First-principles data

When interstitial H near the interface of Al2O3 on As-terminated GaAs(001) (7.3 Å into the GaAs from interface 2, the lower As-terminated (001) face of GaAs against Al2O3, bonded to 1 As + 1 Ga at charge +1, bonded to 1 Ga at charge -1) is calculated with r2SCAN (remark: one site in one model; its depth differs with its charge; the same calculation in HSE06 missed its lab check), the (+1/-1) charge transition level above the VBM of GaAs is 0.62 eV.